DFT results

r2SCAN+rVV10 shifted to the HSE06 gap predicts that Ba6TeS5 (space group C2/m, monoclinic) has an E_onset (direct absorption, α = 1/μm) of 2.95 eV, a theoretical blueshift of the absorption onset from the bandgap of 0.17 eV, an E_onset (direct absorption, α = 10/μm) of 3.36 eV, a direct optical absorption coefficient α at λ = 589 nm of 0.00 per μm and a theoretical maximum power conversion efficiency of a 0.5 μm thick solar cell from direct absorption of 4.9 %.

r2SCAN predicts that K4PbO4 (space group P-1, triclinic) has an average Bader charge of K of 0.83 e, an average Bader charge of Pb of 1.77 e and an average Bader charge of O of -1.27 e.